First-principles data

Compound	Symmetry	Theory	Volume-normalized absorption cross section of a small nanosphere in water (400–700 nm) [μm²/μm³]	Volume-normalized absorption cross section of a small nanosphere in water (700–1350 nm) [μm²/μm³]
CrMo5Si2	#115	DFT (r2SCAN)	8.7	3.8
Al2GaTi9	#123	DFT (r2SCAN)	14	4.9
YbB2O4	#60	DFT (r2SCAN)	8.5	4.0
AuIr4Y5	#123	DFT (r2SCAN)	25	4.1